Q: What does RPBE//rev-vdW-DF2 give for the conversion of adsorbed CNC(CH3)NC and adsorbed oxygen into adsorbed CNC(CH2)NC and adsorbed OH on Ru(0001) (remark: not checked against measurements)?
A: The energy change of the surface reaction, each species adsorbed on its own is 1.36 eV.

Task: estimate the HSE06-D3(BJ)//r²SCAN+rVV10 result for the reaction benzaldehyde → C7H6O* (in which the surface's O-Si bond parts) on non-crystalline SiO2 with 4.1 surface OH groups per square nanometer (1.45 nm² cell) (remark: not checked against measurements; one patch of a glass that a learned potential made; the slab has a lower form).
Answer: ΔE, separated reactants → adsorbed products -1.48 eV

Q: What does optB88-vdW//rev-vdW-DF2 give for CH3CH(ads) → CH2CH(ads) + H(ads) on the Mo(111) surface (remark: not checked against measurements)?
A: The energy change of the surface reaction, each species adsorbed on its own is -0.39 eV.